First-principles data

PBE predicts that B substituting for C in Pb2CGe (space group R3m) (1 in 7) has a substitution energy E_sub of -1.3 eV.
PBEsol predicts that neutral antisite germanium on the mercury sublattice in stannite Cu2HgGeS4 (biaxially strained by +1.5% in the (001) plane, supercell of 32 atoms, pure-element chemical potentials) has a defect formation energy of 0.6 eV.
LDA gives the (110) surface plane of chalcopyrite CuAlSe2 (space group I-42d) (thickness t = 3.9 Å) an ionization potential (IP) of 6.1 eV.
GFN1-xTB (tight binding) predicts that Ge3Si5 (space group Cmm2) has a calculated widest DOS gap near the Fermi level E_F of 0.233 eV and a calculated energy gap between occupied and unoccupied states of 0.233 eV.